First-principles data

[r2SCAN ΔSCF] bixbyite indium sesquioxide, Se at the O position, charge 0, atom: O with 4 In at 2.09 to 2.25 Å, 4.3 Å from the defect (remark: such values missed their lab check): binding-energy shift of the O 1s photoemission peak from its position in the defect-free material = 0.32 eV, O 1s initial-state CLS vs. defect-free bulk = 0.27 eV, core-hole screening component of the oxygen 1s XPS chemical shift vs. the defect-free crystal = 0.05 eV
[PBEsol ΔSCF on r2SCAN geometries] wurtzite beryllia, O vacancy neighboring the H interstitial, charge -1, atom: Be with 4 O at 1.60 to 1.65 Å, 3.1 Å from the defect (remark: such values missed their lab check, which had only other elements): binding-energy shift of the Be 1s photoemission peak from its position in the defect-free material = -0.75 eV